HSE06 on r2SCAN geometries gives a Ga atom (bonded to 4 O; 3.80 Å from the defect) at an O vacancy with one H 4.4 Å away (charge -1; as H on metal; the missing O was bonded to 3 In; the metals nearest to the vacant site are In at 1.5 Å, In at 2.2 Å, Ga at 2.5 Å, In at 2.7 Å and In at 3.5 Å) in amorphous In-Ga-Zn-O (In:Ga:Zn = 3:1:2) (remark: such values missed their lab check; a learned potential made the glass; it may ionize in a larger cell; metals trap two of the electrons, and in HSE06 such forms are almost never as stable as charge +1; includes a lasting rearrangement of the glass; the sign means little, as η is near 1) a quadrupole coupling C_Q of ⁷¹Ga of -18.4 MHz.
HSE06 on r2SCAN geometries predicts that a Ga atom (with a share of the trapped electrons; neighbours O at 1.88, 1.92 and 1.95 Å; nearest metal Ga at 2.49 Å; 4.66 Å from the defect) at interstitial H (charge -1; as a hydroxyl; nearest metals Ga at 2.4 Å, Ga at 2.5 Å, Ga at 2.6 Å, Ga at 2.6 Å and Ga at 2.9 Å) in amorphous Ga-Zn oxide (Ga:Zn = 5:1) (remark: such values missed their lab check; a learned potential made the glass; metals trap two of the electrons; includes a lasting rearrangement of the glass; the sign means little, as η is near 1) has a quadrupole coupling C_Q of ⁷¹Ga of 16.0 MHz and a field-gradient asymmetry η of 0.95.
LAK on r2SCAN geometries gives a Ga atom (bonded to 4 O; 3.83 Å from the defect) at an O vacancy (charge +2; the missing O was bonded to 1 In, 1 Ga and 2 Zn; nearest metals Ga at 2.5 Å, In at 2.6 Å, Zn at 2.6 Å, Zn at 3.4 Å and Ga at 3.5 Å) in amorphous In-Ga-Zn-O (In:Ga:Zn = 1:2:1) (remark: such values missed their lab check; a learned potential made the glass; the sign means little, as η is near 1) a quadrupole coupling C_Q of ⁷¹Ga of -25.0 MHz.
LAK on r2SCAN geometries gives a Ga atom (bonded to 5 O; 3.10 Å from the defect) at an O vacancy holding one H (charge +1; as H on metal; the missing O was bonded to 2 In and 2 Ga; nearest metals In at 2.1 Å, Ga at 2.2 Å, Ga at 2.4 Å, In at 2.5 Å and Zn at 2.9 Å) in amorphous In-Ga-Zn oxide (In:Ga:Zn = 2:3:1) (remark: such values missed their lab check; a learned potential made the glass; the sign means little, as η is near 1) a quadrupole coupling C_Q of ⁷¹Ga of 13.4 MHz.
r2SCAN gives a Ga atom (bonded to 4 O; 2.70 Å from the defect) at an O vacancy holding one H (charge -1; as H on metal; the missing O was bonded to 3 Ga; nearest metals Ga at 1.2 Å, Ga at 1.8 Å, Ga at 2.8 Å, Ga at 2.9 Å and Zn at 3.5 Å) in amorphous Ga-Zn oxide (Ga:Zn = 2:1) (remark: such values missed their lab check; a learned potential made the glass; metals trap two of the electrons; the sign means little, as η is near 1) a quadrupole coupling C_Q of ⁷¹Ga of -14.3 MHz and a field-gradient asymmetry η of 0.99.
r2SCAN predicts that a Ga atom (bonded to 5 O at 1.89 to 2.16 Å) in amorphous form of Ga<sub>2</sub>O<sub>3</sub> (pristine, quenched model 5) (remark: such values missed their lab check; a learned potential made the glass) has a quadrupole coupling C_Q of ⁷¹Ga of 8.3 MHz and a field-gradient asymmetry η of 0.60.
r2SCAN predicts that a Ga atom (bonded to 4 O at 1.84 to 1.89 Å) in amorphous Ga-Zn-O with Ga:Zn = 1:5 (pristine, quenched model 4) (remark: such values missed their lab check; a learned potential made the glass) has a quadrupole coupling C_Q of ⁷¹Ga of 11.1 MHz and a field-gradient asymmetry η of 0.49.
HSE06 on r2SCAN geometries predicts that a Ga atom (bonded to 4 O; 3.54 Å from the defect) at interstitial H (charge -1; as a hydroxyl; nearest metals Ga at 2.4 Å, In at 2.7 Å, In at 2.8 Å, Ga at 2.8 Å and In at 3.0 Å) in amorphous In-Ga-O with In:Ga = 2:1 (remark: such values missed their lab check; a learned potential made the glass; it may ionize in a larger cell; metals trap two of the electrons, and in HSE06 such forms are almost never as stable as charge +1) has a quadrupole coupling C_Q of ⁷¹Ga of 28.5 MHz.
HSE06 on r2SCAN geometries predicts that a Ga atom (bonded to 4 O; 3.82 Å from the defect) at an O vacancy holding two H (charge 0; as two H on metals; the missing O was bonded to 1 Ga and 2 Zn; nearest metals Ga at 1.8 Å, Zn at 2.0 Å, Zn at 2.1 Å, Zn at 2.8 Å and Zn at 3.7 Å) in amorphous Ga-Zn-O with Ga:Zn = 1:1 (remark: such values missed their lab check; a learned potential made the glass; the sign means little, as η is near 1) has a quadrupole coupling C_Q of ⁷¹Ga of 14.1 MHz.
HSE06 on r2SCAN geometries predicts that a Ga atom (bonded to 4 O; 2.55 Å from the defect) at an O vacancy (charge +2; the missing O was bonded to 2 In and 1 Ga; nearest metals In at 1.6 Å, Ga at 2.6 Å, In at 2.6 Å, Ga at 3.1 Å and Ga at 3.6 Å) in amorphous In-Ga oxide (In:Ga = 1:2) (remark: such values missed their lab check; a learned potential made the glass; includes a lasting rearrangement of the glass) has a quadrupole coupling C_Q of ⁷¹Ga of 43.4 MHz.
r2SCAN predicts that a Ga atom (bonded to 4 O at 1.81 to 1.90 Å) in amorphous In-Ga-Zn-O (In:Ga:Zn = 1:3:2) (pristine, quenched model 6) (remark: such values missed their lab check; a learned potential made the glass) has a quadrupole coupling C_Q of ⁷¹Ga of 22.7 MHz and a field-gradient asymmetry η of 0.43.
LAK on r2SCAN geometries predicts that a Ga atom (bonded to 4 O; to 5 O without the defect; 2.31 Å from the defect) at an O vacancy (charge +2; the missing O was bonded to 3 In and 1 Ga; nearest metals In at 2.0 Å, In at 2.1 Å, Ga at 2.3 Å, In at 2.5 Å and Ga at 3.3 Å) in amorphous In-Ga-O with In:Ga = 1:1 (remark: such values missed their lab check; a learned potential made the glass) has a quadrupole coupling C_Q of ⁷¹Ga of 31.2 MHz.